According to LDA, an orthorhombic AgInCuSn(100) slab (Pmn2_1) (6.2 Å thin film) (remark: doubtful) has a density of states within about 0.2 eV of the Fermi energy of 0.448 states/eV per atom.

At the PBE level, an orthorhombic In3P2As(010) slab (Imm2) (19.2 Å thin film) shows an average distance from each atom to its closest neighbor of 2.581 Å, a film thickness (nucleus to nucleus) of 17.52 Å and a closest atom–atom distance of 2.546 Å.